r²SCAN gives AuSb (space group R-3m, rhombohedral) a lattice parameter along the a axis of 4.118 angstrom, a lattice parameter c of 19.21 angstrom, a theoretical density of 11.26 g/cm³, a ⟨d_NN⟩ of 2.746 angstrom and a minimum interatomic distance of 2.746 angstrom.